Calculated properties

Zr2W3TiC6 [P4mm, no. 99] | PET-OMat-S (machine-learned potential) | lowest optical phonon at the zone centre (negative if imaginary) 59.48 cm⁻¹
Si2GeC3 [Cm, no. 8], Cm ordering, 36% unlike pairs | GAM (remark: doubtful: it includes the strain energy of another functional's geometry) | energy relative to the Cm order with 50% unlike pairs 5.174 meV/atom
In6GaP7 [R3, no. 146] | PBEsol (remark: without LO-TO splitting) | highest zone-center phonon 347 cm⁻¹
Pd6NiBi [P4/mmm, no. 123], -1% uniaxial deformation along [001] | r²SCAN | density of states within about 0.2 eV of the Fermi level 1.003 states/eV per atom | spin polarisation near the Fermi level -48.42 % | largest spin moment on one atom 1.163 μB
La2Ni4CuSi3 [P-4m2, no. 115] | MS1 | density of states within about 0.2 eV of the Fermi level 0.687 states/eV per atom
Zr8W [I4/mmm, no. 139], +1% (001) biaxial strain, out-of-plane dimension fixed | r²SCAN | mean distance to the nearest neighbour 2.982 Å | shortest distance from Zr to its first shell of neighbours 2.894 Å | longest distance from Zr to its first shell of neighbours 3.821 Å
Sr2RuPdZn [Imm2, no. 44] | MACE-MPA-0 (machine-learned potential) | bulk modulus 53 GPa
MgCd5S4Te2 [P3m1, no. 156] | HSE06 | calculated smallest direct gap 0.796 eV | hole mass (harmonic mean over directions) 0.359 m_e
NaAlSiO4 [I-4, no. 82] | HSE06+BSE | binding energy of the lowest direct exciton 1.192 eV | refractive index at 589 nm with excitons 1.622; vs experiment: NaAlSiO4 (nepheline, P63): refractive index 1.542 (at 589 nm)
W3MoN4 [Fdd2] | r²SCAN | density 14.29 g/cm³ | mean distance to the nearest neighbour 2.175 Å | lattice constant a 5.727 Å | lattice constant b 11.51 Å | lattice constant c 9.921 Å
PbSiN2 [I-42d] | HSE12 | calculated band gap 1.21 eV
WVSTe3 [P3m1, no. 156], in the WMoSTe3 lattice | HSE06 | magnetic moment 0.17 μB per atom
CuAuBi2Te6 [Cm], +2.4% uniaxial strain along [001], other dimensions held | HSE06 | calculated smallest direct gap 0.599 eV | energy relative to the unstrained cell 4.012 meV/atom | uniaxial stress, positive in tension 1.538 GPa
NaInCr2O8 [C2/m, no. 12] | HSE06 | volume 14.7 Å³ per atom
D019 MoCo3 [P6_3/mmc, no. 194], -1% uniaxial deformation along [1-100] | LDA | density of states within about 0.2 eV of the Fermi level 1.035 states/eV per atom | spin polarisation near the Fermi level 0.78 % | largest spin moment on one atom 0.108 μB
In2Al4As5Sb [P3m1, no. 156] | PBEsol | volume 25.6 Å³ per atom